Calculated properties

| formula | space group | system | method | result |
|---|---|---|---|---|
| Ca3FeRuSe8 | #160 | - | DFT (PBEsol) | net spin moment 0.27 μB/atom |
| Hf3SiO8 | #121 | - | HSE06 hybrid DFT | electron band mass 1.36 mₑ |
| SnMo2S8 | #164 | - | r²SCAN+D3(BJ) | volume per atom 25.6 Å^3/atom |
| CdZn4O5 | Immm | +4.5% uniaxial strain along [010] | DFT (PBEsol) | total energy per atom referenced to zero strain 7.507 meV/atom; uniaxial normal stress (compression negative) 4.953 GPa |